Simulation summary

formula  system  functional  remark  result
amorphous In-Ga-Zn-O (In:Ga:Zn = 2:1:3)  O atom (of a hydroxyl; neighbours Zn at 2.16 Å (which has 6 O), In at 2.19 Å (5 O), Zn at 2.28 Å (5 O); H at 0.974 Å; 0.97 Å from the defect) at interstitial H (charge -1; as a hydroxyl; nearest metals Zn at 2.5 Å, Zn at 2.5 Å, Zn at 2.6 Å, In at 2.7 Å and In at 2.7 Å)  HSE06 on r2SCAN geometries  such values missed their lab check; a learned potential made the glass; metals trap two of the electrons, and in HSE06 such forms are almost never as stable as charge +1; includes a lasting rearrangement of the glass  C_Q(¹⁷O) -5.85 MHz; asymmetry ηQ of the quadrupole coupling tensor 0.60
amorphous In-Ga-Zn-O (In:Ga:Zn = 4:2:3)  O atom (bonded to 1 Ga and 2 Zn at 1.83 to 1.99 Å), quenched, defect-free, sample ID 2  r²SCAN  such values missed their lab check; a learned potential made the glass  C_Q(¹⁷O) 4.68 MHz; asymmetry ηQ of the quadrupole coupling tensor 0.45
amorphous In-Ga-Zn-O (In:Ga:Zn = 2:2:1)  O atom (bonded to 2 In and 1 Ga; 3.59 Å from the defect) at interstitial H (charge +1; as a hydroxyl; nearest metals Ga at 2.3 Å, Ga at 2.3 Å, Zn at 2.4 Å, Zn at 2.5 Å and In at 2.6 Å)  r²SCAN  such values missed their lab check; a learned potential made the glass; includes a lasting rearrangement of the glass  C_Q(¹⁷O) 4.84 MHz; asymmetry ηQ of the quadrupole coupling tensor 0.46
non-crystalline InGaZnO₄ formed by cooling at 3 kelvin per picosecond  O atom (bonded to 1 In, 1 Ga and 2 Zn; 3.84 Å from the defect) at an O vacancy holding two H (charge 0; as two H on metals; the missing O was bonded to 3 Ga; nearest metals Ga at 1.6 Å, Ga at 2.1 Å, Ga at 2.8 Å, Ga at 2.9 Å and Zn at 3.3 Å)  LAK on r2SCAN geometries  such values missed their lab check; a learned potential made the glass; includes a lasting rearrangement of the glass  C_Q(¹⁷O) -2.90 MHz
non-crystalline In-Ga oxide of metal composition In:Ga = 1:1  O atom (neighbours Ga at 1.83 Å (which has 4 O), In at 2.05 Å (5 O), In at 2.19 Å (6 O); 2.9 Å from the defect) at an O vacancy (charge 0; the missing O was bonded to 3 In; nearest metals In at 1.7 Å, In at 1.9 Å, In at 2.6 Å, Ga at 3.4 Å and Ga at 3.5 Å)  HSE06 on r2SCAN geometries  such values missed their lab check; a learned potential made the glass  C_Q(¹⁷O) 4.91 MHz; asymmetry ηQ of the quadrupole coupling tensor 0.52
non-crystalline In-Zn oxide of metal composition In:Zn = 5:1  O atom (bonded to 2 In and 2 Zn at 1.94 to 2.19 Å), quenched, defect-free, sample ID 1  r²SCAN  such values missed their lab check; a learned potential made the glass  C_Q(¹⁷O) -1.50 MHz; asymmetry ηQ of the quadrupole coupling tensor 0.79
non-crystalline In-Zn oxide of metal composition In:Zn = 1:2  O atom (bonded to 1 In and 3 Zn; 3.91 Å from the defect) at interstitial H (charge -1; as H on metal; nearest metals Zn at 1.6 Å, In at 1.9 Å, Zn at 2.7 Å, Zn at 2.8 Å and Zn at 2.8 Å)  HSE06 on r2SCAN geometries  such values missed their lab check; a learned potential made the glass; the structure isn't a minimum in HSE06; usually not the lowest form at this charge  C_Q(¹⁷O) -1.75 MHz
amorphous In-Ga-Zn oxide (In:Ga:Zn = 10:1:1)  O atom (bonded to 2 In and 1 Zn; 3.31 Å from the defect) at an O vacancy holding two H (charge +2; as one H on metal and a hydroxyl; the missing O was bonded to 3 In and 1 Zn; nearest metals In at 1.9 Å, In at 2.3 Å, Zn at 2.6 Å, In at 2.8 Å and In at 3.4 Å)  LAK on r2SCAN geometries  such values missed their lab check; a learned potential made the glass  C_Q(¹⁷O) 3.91 MHz
amorphous In-Ga-Zn-O (In:Ga:Zn = 1:2:1)  O atom (bonded to 1 In, 1 Ga and 1 Zn; 2.72 Å from the defect) at an O vacancy holding two H (charge +2; as one H on metal and a hydroxyl; the missing O was bonded to 1 In, 2 Ga and 1 Zn; nearest metals Zn at 1.8 Å, In at 2.0 Å, Ga at 2.4 Å, Ga at 2.8 Å and Ga at 3.2 Å)  r²SCAN  such values missed their lab check; a learned potential made the glass; includes a lasting rearrangement of the glass  C_Q(¹⁷O) 5.14 MHz; asymmetry ηQ of the quadrupole coupling tensor 0.40
amorphous In-Ga-Zn-O (In:Ga:Zn = 2:1:2)  O atom (bonded to 1 In, 1 Ga and 1 Zn; 2.50 Å from the defect) at interstitial H (charge +1; as a hydroxyl; nearest metals Ga at 2.4 Å, In at 2.4 Å, In at 2.7 Å, Zn at 2.8 Å and Zn at 3.0 Å)  LAK on r2SCAN geometries  such values missed their lab check; a learned potential made the glass; the sign means little, as η is near 1  C_Q(¹⁷O) -4.49 MHz
amorphous In-Ga-Zn-O (In:Ga:Zn = 5:1:6)  O atom (bonded to 4 Zn; 3.72 Å from the defect) at interstitial H (charge +1; as a hydroxyl; nearest metals Zn at 2.5 Å, Zn at 2.6 Å, In at 2.7 Å, In at 3.0 Å and Zn at 3.3 Å)  HSE06 on r2SCAN geometries  such values missed their lab check; a learned potential made the glass; the sign means little, as η is near 1  C_Q(¹⁷O) 1.53 MHz
amorphous In-Ga-Zn oxide (In:Ga:Zn = 1:1:2)  O atom (bonded to 1 In, 1 Ga and 1 Zn; to 1 In, 1 Ga and 2 Zn without the defect; 2.88 Å from the defect) at an O vacancy holding one H (charge +1; as H on metal; the missing O was bonded to 1 In and 2 Zn; nearest metals Zn at 1.8 Å, In at 2.0 Å, Zn at 2.8 Å, Zn at 2.9 Å and Zn at 3.0 Å)  LAK on r2SCAN geometries  such values missed their lab check; a learned potential made the glass  C_Q(¹⁷O) 5.02 MHz
amorphous In-Ga-Zn oxide (In:Ga:Zn = 1:3:2)  O atom (bonded to 1 In and 2 Ga; 2.14 Å from the defect) at an O vacancy holding two H (charge +2; as one H on metal and a hydroxyl; the missing O was bonded to 2 Ga and 1 Zn; nearest metals Ga at 1.9 Å, Ga at 2.0 Å, Zn at 2.9 Å, Ga at 3.3 Å and Ga at 3.3 Å)  r²SCAN  such values missed their lab check; a learned potential made the glass  C_Q(¹⁷O) 4.73 MHz; asymmetry ηQ of the quadrupole coupling tensor 0.27
amorphous In-Ga-Zn-O (In:Ga:Zn = 2:1:1)  O atom (bonded to 1 In, 1 Ga and 2 Zn; 2.91 Å from the defect) at interstitial H (charge +1; as a hydroxyl; nearest metals Zn at 2.2 Å, Ga at 2.4 Å, Zn at 2.4 Å, In at 2.6 Å and In at 2.8 Å)  HSE06 on r2SCAN geometries  such values missed their lab check; a learned potential made the glass; the sign means little, as η is near 1  C_Q(¹⁷O) 2.85 MHz
non-crystalline In-Zn oxide of metal composition In:Zn = 1:5  O atom (bonded to 4 Zn; 3.29 Å from the defect) at interstitial H (charge -1; as a hydroxyl; nearest metals In at 2.3 Å, Zn at 2.4 Å, Zn at 2.5 Å, Zn at 2.5 Å and Zn at 2.6 Å)  LAK on r2SCAN geometries  such values missed their lab check; a learned potential made the glass; metals trap two of the electrons, and in HSE06 such forms are almost never as stable as charge +1; the sign means little, as η is near 1  C_Q(¹⁷O) 1.10 MHz
amorphous In-Ga-Zn oxide (In:Ga:Zn = 1:3:6)  O atom (bonded to 2 Ga and 1 Zn; 2.94 Å from the defect) at an O vacancy (charge 0; the missing O was bonded to 1 Ga and 3 Zn; nearest metals Zn at 1.5 Å, Ga at 1.5 Å, Zn at 2.0 Å, Zn at 2.3 Å and Zn at 3.4 Å)  HSE06 on r2SCAN geometries  such values missed their lab check; a learned potential made the glass  C_Q(¹⁷O) 5.94 MHz
amorphous In-Ga-Zn-O (In:Ga:Zn = 3:1:1)  O atom (bonded to 2 In, 1 Ga and 1 Zn at 1.84 to 2.23 Å), quenched, defect-free, sample ID 4  r2SCAN with semicore states  such values missed their lab check; a learned potential made the glass  C_Q(¹⁷O) 2.63 MHz
amorphous In-Ga-Zn oxide (In:Ga:Zn = 3:1:2)  O atom (bonded to 1 In, 1 Ga and 2 Zn at 1.94 to 2.24 Å), defect-free, quenched sample 1  r2SCAN with semicore states  such values missed their lab check; a learned potential made the glass  C_Q(¹⁷O) 2.92 MHz
amorphous Ga-Zn oxide (Ga:Zn = 1:2)  O atom (bonded to 1 Ga and 3 Zn; 3.27 Å from the defect) at an O vacancy (charge 0; the missing O was bonded to 4 Zn; nearest metals Zn at 1.5 Å, Zn at 1.5 Å, Zn at 1.8 Å, Ga at 2.9 Å and Zn at 3.0 Å)  r²SCAN  such values missed their lab check; a learned potential made the glass; the sign means little, as η is near 1  C_Q(¹⁷O) 3.31 MHz; asymmetry ηQ of the quadrupole coupling tensor 0.93
non-crystalline In-Zn oxide of metal composition In:Zn = 1:3  O atom (bonded to 1 In and 3 Zn; 3.40 Å from the defect) at an O vacancy holding two H (charge +2; as one H on metal and a hydroxyl; the missing O was bonded to 3 In and 1 Zn; nearest metals Zn at 2.1 Å, In at 2.1 Å, In at 2.2 Å, In at 2.7 Å and Zn at 2.8 Å)  r²SCAN  such values missed their lab check; a learned potential made the glass  C_Q(¹⁷O) -1.46 MHz; asymmetry ηQ of the quadrupole coupling tensor 0.47
amorphous In-Zn oxide (In:Zn = 1:1)  O atom (bonded to 4 In; 2.54 Å from the defect) at an O vacancy holding two H (charge +2; as one H on metal and a hydroxyl; the missing O was bonded to 3 In and 1 Zn; nearest metals Zn at 1.9 Å, In at 2.2 Å, In at 2.2 Å, In at 2.7 Å and Zn at 3.3 Å)  r²SCAN  such values missed their lab check; a learned potential made the glass; the structure isn't a minimum in HSE06  C_Q(¹⁷O) 2.37 MHz; asymmetry ηQ of the quadrupole coupling tensor 0.87
non-crystalline In-Ga oxide of metal composition In:Ga = 3:1  O atom (bonded to 4 In at 2.11 to 2.34 Å), quenched, defect-free, sample ID 4  HSE06 on r2SCAN geometries  such values missed their lab check; a learned potential made the glass  C_Q(¹⁷O) 3.15 MHz
non-crystalline Ga-Zn oxide of metal composition Ga:Zn = 5:1  O atom (bonded to 3 Ga; 2.91 Å from the defect) at an O vacancy holding one H (charge -1; as H on metal; the missing O was bonded to 3 Ga; nearest metals Ga at 1.5 Å, Ga at 1.7 Å, Ga at 1.9 Å, Ga at 3.3 Å and Ga at 3.5 Å)  LAK on r2SCAN geometries  such values missed their lab check; a learned potential made the glass; metals trap two of the electrons, and in HSE06 such forms are almost never as stable as charge +1  C_Q(¹⁷O) 4.75 MHz
amorphous In-Ga-Zn-O (In:Ga:Zn = 1:1:4)  O atom (bonded to 2 In and 1 Zn at 1.94 to 2.13 Å), quenched, defect-free, sample ID 4  LAK on r2SCAN geometries  such values missed their lab check; a learned potential made the glass  C_Q(¹⁷O) 4.25 MHz